DFT results

When BaZnSi3 (barium zinc silicide) [I-4m2, No. 119] is calculated with PET-MAD-S 1.6 (machine-learned potential), the bulk modulus is 62 GPa.

We ran DFT (PBEsol) on the Co-Rh-Sn compound CoRh3Sn8 [P422, No. 89] and found that its bulk modulus is 124 GPa.

When Sr4PBiO [I4mm] is calculated with DFT (PBEsol), the shear modulus (Hill average) is 28.46 GPa, the Young's modulus (Hill average) is 70.31 GPa, the elastic constant C11 is 87.50 GPa, the elastic constant C12 is 27.90 GPa and the elastic constant C13 is 22.67 GPa.

When the Mn-Pd-Pb compound MnPd2Pb [Fm-3m, No. 225] (ε_biax = -1.2% in the (001) plane) is calculated with DFT (PBEsol), the volume is 16.6 Å³/atom.